DFT results

We ran r2SCAN meta-GGA on ZnCd₂Te₂Se (Cmc2₁) and found that its density is 5.65 g/cm³, its energy above competing phases is 32 meV/atom and its cohesive energy is 2.41 eV/atom.
We ran r2SCAN meta-GGA on ScGdS₃ (Pnma) and found that its density is 4.60 g/cm³, its energy above competing phases is -3 meV/atom and its cohesive energy is 5.67 eV/atom.
We ran r2SCAN meta-GGA on SnCdCu₂TeS₃ (Cm) and found that its density is 5.20 g/cm³, its energy above competing phases is 39 meV/atom and its cohesive energy is 3.34 eV/atom.
We ran r²SCAN+rVV10 on HoAsSe (Pnma) and found that its density is 8.12 g/cm³, its energy above competing phases is -63 meV/atom and its states at Fermi level is 0.01 per eV per atom.
We ran r2SCAN meta-GGA on NbTi₅C₃ (C2/m) and found that its density is 5.10 g/cm³, its energy above competing phases is 42 meV/atom, its cohesive energy is 6.57 eV/atom and its states at Fermi level is 0.56 per eV per atom.
We ran DFT (PBEsol) on Al₂ZnW (P4/nmm) and found that its density is 8.71 g/cm³, its energy above competing phases is 24 meV/atom and its states at Fermi level is 0.09 per eV per atom.
When CaZnC₂O₆ (R3̄) is calculated with r²SCAN+U, the density is 3.50 g/cm³ and the energy above competing phases is 1 meV/atom. Experimentally, it has a density of 3.44 g/cm³ (minrecordite).
We ran r²SCAN+U on CrBF₅ (C2/c) and found that its density is 2.73 g/cm³ and its energy above competing phases is -4 meV/atom.
We ran r2SCAN meta-GGA on Mg₃TeO₆ (R3̄) and found that its density is 4.47 g/cm³, its energy above competing phases is -49 meV/atom and its cohesive energy is 4.78 eV/atom. As measured, Mg3TeO6 (R-3) has a density of 4.45 g/cm³ (single crystal, X-ray density, X-ray diffraction).
We ran r2SCAN meta-GGA on kotoite-type Cd₃B₂O₆ (ISPIN = 1) and found that its density is 5.83 g/cm³ and its cohesive energy is 4.89 eV/atom.
We ran r²SCAN+rVV10 on MgCd2Te3 (I-4m2) and found that its density is 5.11 g/cm³, its energy above competing phases is 2 meV/atom and its cohesive energy is 2.68 eV/atom.
We ran r²SCAN+rVV10 on In2SnTe (I-42d) and found that its density is 5.49 g/cm³, its energy above competing phases is 19 meV/atom and its cohesive energy is 2.99 eV/atom.